First-principles data

crystal & symmetry & case & theory & remark & formation energy [eV] \\
\hline
hexagonal CuTbSi & P6$_{3}$/mmc, no. 194 & neutral $\mathrm{V_{Cu}}$ center, 24-atom cell, from the pure elements & DFT (r2SCAN) & doubtful: it includes the strain energy of another functional's geometry & 1.3 \\
tetragonal CuRh$_{4}$Sr$_{2}$Sb$_{3}$ & P-4m2, no. 115 & neutral $\mathrm{Kr_{i}}$ center, 30-atom cell, from the pure elements & DFT (r2SCAN) & - & 5.5 \\
MgCd2ZnSe4 & Pm & neutral Zn-on-Mg antisite, 32-atom cell, from the pure elements & r²SCAN+D3(BJ) & - & 1.4 \\
monoclinic Ga$_{2}$InAsSb$_{2}$ & Pm, no. 6 & neutral $\mathrm{V_{Ga}}$ center (site 1 of 4), 24-atom cell, from the pure elements & r²SCAN+D3(BJ)-ATM & - & 2.2 \\
rhombohedral AgK$_{2}$Rb$_{3}$Sb$_{2}$ & R-3m, no. 166 & neutral $\mathrm{V_{Sb}}$ center, 32-atom cell, from the pure elements & DFT (r2SCAN) & - & 3.3 \\
Hf6Zr2Mn & P-62m & neutral Hf vacancy (14-fold site), 27-atom cell, from the pure elements & PET-OMat-S (machine-learned potential) & - & 2.8 \\
cubic PtRhFe$_{4}$ & F-43m, no. 216 & neutral $\mathrm{Fe_{Rh}}$ center, 24-atom cell, from the pure elements & r²SCAN+rVV10 & doubtful: it includes the strain energy of another functional's geometry & 0.7 \\
tetragonal GaInP$_{2}$ & P-4m2, no. 115 & neutral $\mathrm{V_{P}}$ center (site 4 of 4), 32-atom cell, from the pure elements & r²SCAN+D3(BJ)-ATM & doubtful: the cell, or its vacuum, may be too small for this result & 3.5 \\